normal In-O bond near the interface of a-Al2O3 on a-InGaZnO4, 3.3 Å into the amorphous InGaZnO4 from interface 2, total charge 0, reaction: In-O + H2 → In-H + H-O by HISS (remark: one path at one site in one model; may include a change elsewhere in the stack; the products have a lower arrangement; not checked against measurements) -> energy of the reaction-path end point relative to the neutral site and H2 at infinite separation 1.02 eV
(0001) face of beta-Si3N4 carrying 6.0 NH2 sites and 6.0 NH sites per nm², band of the Si-N stretch of NH2 bonded to Si (mixed with the motion of the slab's own bonds; one mode per cell) at the reacting site before the step N-MoF5* + N2H4 → N-MoF4(NHNH2)* + HF (earlier: MoF6 binds at N-H and loses F as HF; one surface proton had also moved), 1.5 nm² cell by PBEsol -> d_avg of the bonds involved in the stretching mode 1.721 angstrom
amorphous Al2O3 with 7.2 OH per nm², reaction O-H* + MoF6 → O-MoF5* + HF at a full inhibitor layer of acetic acid (bound by AcOH + OH* → C2H3O2* + H2O; 5.4 per nm²), less one molecule per cell,, 1.11 nm² cell by r²SCAN+rVV10 (remark: one patch of a glass that a learned potential made; the reference layer relaxed to a lower form; the slab has a lower form) -> TS bond length of the reacting H–F pair 1.10 angstrom, TS bond length of the reacting Mo–O pair 2.16 angstrom, TS bond length of the reacting O–H pair 1.28 angstrom, TS bond length of the reacting Mo–F pair 2.23 angstrom
amorphous In-Ga-Zn oxide (In:Ga:Zn = 2:1:3), O atom (bonded to 1 In, 1 Ga and 1 Zn; 3.05 Å from the defect) at an O vacancy (charge 0; the missing O was bonded to 1 In, 2 Ga and 1 Zn; nearest metals Ga at 1.5 Å, In at 1.9 Å, Zn at 2.0 Å, Ga at 2.4 Å and In at 3.2 Å) by HSE06 on r²SCAN geometries (remark: such values missed their lab check; a learned potential made the glass; the sign means little, as η is near 1) -> ¹⁷O NMR quadrupolar coupling parameter C_Q -4.90 MHz
SiO2 on the polar faces of GaN, Si atom (bonded to 4 O at 1.57 to 1.81 Å; 2.9 Å from the defect's centre; 2.5 Å into the amorphous SiO2 from the interface at the Ga face (0001) of GaN) at an O vacancy (charge +2; 1.2 Å into the amorphous SiO2 from the interface at the Ga face (0001) of GaN) in a stack by HSE06 ΔSCF (remark: atoms' shifts narrowly missed their lab check; one small model of the interface; atoms move off their sites; the frozen core made Si's shifts 12% too large in test molecules) -> ΔEB(Si 2p) relative to the same atom in the defect-free system 2.09 eV
amorphous SiO2 surface with an OH density of 4.1 nm⁻², HfI4 adsorbed on a full inhibitor layer of (dimethylamino)trimethylsilane (bound by SiMe3(NMe2) + H* → SiC3H9* + C2H7N; 2.8 per nm²), less one molecule per cell,, 1.45 nm² cell by transition-state theory on rev-vdW-DF2//r²SCAN+rVV10 (remark: not checked against measurements; one patch of a glass that a learned potential made; the slab has a lower form; with estimated vibrations) -> log10 k_des (k_des in s⁻¹) for desorption of the intact molecule at 150 °C 12.0
amorphous InGaZnO_x (In/Ga/Zn molar ratio 5/1/6), 6 Ga atoms, defect-free, quenched sample 2 by LAK on r²SCAN geometries (remark: such values missed their lab check; a learned potential made the glass) -> mean absolute C_Q(⁷¹Ga) (all sites) 18.4 MHz, mean gallium-71 quadrupolar coupling magnitude C_Q for the 5 atoms with 4 oxygen nearest neighbours 17.5 MHz
bare W(110), ordered monolayer of the alkyne C6H10 (R-C≡CH → RCC* + ½ H2, R = butyl), 4.72 molecules per nm², 1 per cell by rev-vdW-DF2 (remark: not checked against measurements) -> reaction energy per molecule relative to the uncoated surface and gas-phase molecules (negative = favorable) -3.93 eV, energy change per unit area on reaction of the gas with the uncoated surface (negative if energy is released) -18.5 eV/nm², substrate work function before coating 5.09 eV
reaction cyclo[C(C(C)(CH2))CHCHC(CO)CHCH]* → cyclo[C(CC)CHCHC(CO)CHCH]* + CH2* on Ru(10-11) by harmonic transition-state theory on r²SCAN+rVV10//rev-vdW-DF2 (remark: the same calculation in rev-vdW-DF2 missed its lab check on barriers) -> lg(k_fwd/s⁻¹) at 200 °C 3.4, lg(k_fwd/s⁻¹) at 300 °C 5.2, lg(k_fwd/s⁻¹) at 400 °C 6.4, 300 °C reverse rate constant per site at unit coverages, log10(k/s⁻¹) 4.3
monoclinic HfO2, gold incorporated on the hafnium sublattice (Au_Hf), net spin 1 μB at charge 0 and 0 μB at charge -1 by r2SCAN (remark: one charge is never the lowest (negative U); such values missed their lab check) -> energy of the effective phonon mode at charge 0, 1D configuration coordinate for the 0/-1 transition 25 meV, Franck–Condon shift dFC in charge state -1, from the geometry of charge state 0 1.27 eV, Huang–Rhys factor S for relaxation in charge state -1 from the geometry of charge state 0 37, energy of the effective phonon mode at charge -1, 1D configuration coordinate for the 0/-1 transition 30 meV, PL FWHM (0 K, electron capture, initial charge 0) 0.56 eV
O vacancy near the amorphous SiO2/amorphous InGaZnO4 interface (model 2), 5.7 Å into the amorphous SiO2 from interface 2 by TASK (remark: one site in one model; a metastable level in HSE06; the same calculation in HSE06 missed its lab check) -> (+2/+1) charge transition level above the VBM of amorphous InGaZnO4 1.65 eV, (+1/0) charge transition level above the VBM of amorphous InGaZnO4 2.19 eV
Ga dangling bond (backed by two As and one O) with added F near the interface of Al2O3 on cation-terminated In0.5Ga0.5As(001), 0.3 Å into the In0.5Ga0.5As from interface 2, the lower cation-terminated (001) face of In0.5Ga0.5As against Al2O3 by HISS (remark: one site in one model; the site was built around H, so may be tight; a lower structure may be missing; the passivant also bonds to other atoms; not checked against measurements) -> passivation energy referenced to molecular F2 (negative = exothermic, EF at mid-gap of In0.5Ga0.5As) -3.96 eV, passivation reaction energy (negative if exothermic) from HF, releasing 1/2 H2 (Fermi level at mid-gap of In0.5Ga0.5As) -0.92 eV
gas-phase insertion Ti(N(CH3)2)2Cl2 + SiH2 → Ti(N(CH3)2)2(SiH2Cl)Cl by ωB97X-D3(BJ) -> entropy of reaction at 298 K and 1 bar -157.9 J/(mol K), ZPE correction to ΔH_rxn 16.0 kJ mol⁻¹
clean α-MoO3(010), ligand transfer O* + COF2 → O-COF* + F*, which hands F to a top Mo atom (originally bonded to 6 O), 1.29 nm² cell by rev-vdW-DF2//r²SCAN+rVV10 (remark: not checked against measurements; the slab may be too thin) -> ΔE_ads before reaction (negative if bound) -0.18 eV, energy of the product relative to the separated reactants 0.27 eV, ΔE_rxn (separated reactants → product, most favourable site found) 0.08 eV
tetragonal HfO2 in P42/nmc with Mo at 6.25% of the cation sites and cation vacancies at 3.12% of the cation sites for charge neutrality, stress-free, one quasi-random Hf29Mo2O64 cell by r2SCAN (remark: not checked against measurements; the tetragonal cell is distorted, and is tetragonal only on average) -> orientationally averaged ε∞ 4.82
aqueous conversion of [Pt(C6H5N3)(OH)(H2O)2]⁺ (square planar, singlet, ligand bound by 1 ring N, protonated at ring N) to [Pt(C6H4N3)(H2O)3]⁺ (square planar, singlet, ligand bound by 1 ring N), balanced by liquid water; ligand, in any protonation state: benzotriazole by ωB97M-V/SMD//B3LYP-D4 with no outer waters (remark: not checked against measurements) -> standard Gibbs free energy change at 25 °C 10.8 kJ mol⁻¹
gas-phase dissociative electron attachment e⁻ + PH2Et → PHEt + H⁻ by ωB97M-V//ωB97X-D3(BJ) (remark: not checked against measurements) -> reaction threshold energy from thermochemistry at 0 K 2.71 eV
polar orthorhombic (space group No. 29) Hf0.5Zr0.5O2 co-substituted with Al (6.25% of cation sites) and Ge (3.12% of cation sites) plus compensating O-site vacancies (1.56% of O sites), stress-free, one quasi-random Zr15Hf14Al2GeO63 cell, single domain, axis 1 the long one and 3 along the polarization as counted from fluorite by r²SCAN+rVV10 (remark: not checked against measurements) -> elastic modulus C11 302 GPa, elastic modulus C22 391 GPa, elastic modulus C33 397 GPa, elastic modulus C23 135 GPa, elastic modulus C13 91 GPa, elastic modulus C12 124 GPa
wurtzite AlN with Si on 8.33% of the cation sites and C on 8.33% of the anion sites, stress-free, one quasi-random Al44Si4C4N44 cell by r²SCAN+rVV10 -> unit-cell volume per cation site 20.75 Å3, c/a ratio 1.603, mean dimensionless internal parameter, u 0.3818
alpha-MoSi2, vacancy on the molybdenum sublattice (V_Mo) by r2SCAN (remark: not checked against measurements) -> Ω_rel -3.1 Å3, rate of change of formation energy with (001) in-plane biaxial tensile strain 103 meV/%, formation energy change per unit tensile strain under [100] uniaxial stress 39 meV/%
amorphous In-Ga-Zn oxide (In:Ga:Zn = 2:1:1), O atom (bonded to 1 In, 1 Ga and 1 Zn; 2.66 Å from the defect) at interstitial H (charge -1; as H on metal; nearest metals In at 1.8 Å, Ga at 2.6 Å, Zn at 2.7 Å, Zn at 2.7 Å and In at 2.7 Å) by r2SCAN (remark: not checked against measurements; a learned potential made the glass; usually not the lowest form at this charge; includes a lasting rearrangement of the glass; without the cell's charged background, about 0.2 eV higher per unit of positive charge; with the core hole its sign may differ) -> initial-state O 1s core-level shift (CLS) from the mean O binding energy in the defect-free film 0.16 eV, change in the atom's initial-state O 1s binding energy on introducing the defect -0.12 eV
gaseous BH3(thf), name: trihydrido(tetrahydrofuran)boron by ωB97M-V without VV10//ωB97X-D3(BJ) (remark: not checked against measurements) -> static isotropic electronic polarizability α_iso 10.4 Å3
tetragonal W5Si3 [I4/mcm] by PBEsol (remark: not checked against measurements) -> dimensionless electron–phonon coupling λel-ph 0.593, transport e-ph coupling strength in the a direction, λtr,a 0.568, λtr,c 0.605, ωln (log-averaged phonon frequency) 16.2 meV
HBr adsorbed on hydroxylated hexagonal La2O3(0001), with 10.0 OH per nm², coverage 0.83 per nm², intact by RPBE-D3//r²SCAN+rVV10 (remark: not checked against measurements; one of several forms of this termination; the surface is metastable, as it has a lower form; at best metastable, as a reacted form is lower in r2SCAN+rVV10) -> adsorption energy, defined as E(adsorbate/surface) − E(surface) − E(free adsorbate) -0.25 eV
aqueous [Si(C6H5O2)2(OH)2], tetrahedral, singlet, ligand bound by 2 phenolic O, protonated at phenolic O ×2; ligand, in any protonation state: catecholate by ωB97M-V/SMD//B3LYP-D4 with 12 explicit outer waters -> net IAO charge on the outer-sphere waters 0.12 e
F_O defect in a-In-Ga-Zn-O with a cation ratio of In:Ga:Zn = 2:3:1, at an O site originally bonded to Ga at 1.84 Å, Ga at 1.85 Å, In at 2.16 Å by HSE06 (relaxed in HSE06) (remark: a learned potential made the glass; not checked against measurements; one site in one model) -> reaction energy Er for occupying the vacant O site from ½F2 (charge state going from 0 to +1, electron chemical potential at the CBM, negative if downhill) -4.19 eV, reaction energy Er for occupying the vacant O site from ½F2 (charge state going from +2 to +1, electron chemical potential at the CBM, negative if downhill) -4.69 eV
product complex of the gas-phase protolysis CoCp(CO)2 + CH3OH → Co(CH3O)(CO)2 + CpH, singlet by PBE0-D3(BJ)//ωB97X-D3(BJ) (remark: not checked against measurements) -> H_rel (298 K, separated reactants as zero) 115.4 kJ mol⁻¹
gas-phase reaction Ta(NMe2)5 + H2S → Ta(NMe2)4(SH) + HNMe2 by r²SCAN-D4//PBE0-D3(BJ) (remark: not checked against measurements; the barrier from the reactants' complex may be much higher) -> enthalpy of activation at 298 K (one step, relative to separated reactants) 1.1 kJ mol⁻¹
the gas-phase reaction In(NMe2)(OH)2 → In(OH)2 + NMe2 by a collision-limit estimate on PBE0-D3(BJ) (remark: not checked against measurements) -> upper-limit estimate of log10(k∞ / s⁻¹) at T = 200 °C -3.7, upper-limit estimate of log10(k∞ / s⁻¹) at T = 300 °C 0.3, upper-limit estimate of log10(k∞ / s⁻¹) at T = 400 °C 3.1
clean Mo(110) surface, reaction [C5H7O2]* + Mo(PhEt)2 → [C5H7O2]Mo(PhEt)* + PhEt (Mo(PhEt)2 = bis(ethylbenzene)molybdenum) at a full inhibitor layer of acetylacetone (enol) (bound by Hacac → C5H7O2* + ½ H2; 3.3 per nm²), 1.54 nm² cell by r²SCAN+rVV10 (remark: not checked against measurements; from a constrained structure, not a true saddle; the true top may be higher) -> ETS relative to the separated reactants 0.95 eV, activation energy from the adsorbed state 1.70 eV
gas-phase dissociative electron attachment e⁻ + HfCp2(OH)2 → HfCp(OH)2⁻ + Cp by r²SCAN-D4//ωB97X-D3(BJ) (remark: not checked against measurements) -> reaction threshold energy from thermochemistry at 0 K 3.45 eV
decomposition of surface-bound Al(CH3O)(CH3) to surface-bound Al(CH3) and CH3O on aluminum-terminated Al3Ta(110) by r²SCAN+rVV10//rev-vdW-DF2 (remark: the same calculation in rev-vdW-DF2 missed its lab check) -> reaction barrier measured from the adsorbed reactant 0.84 eV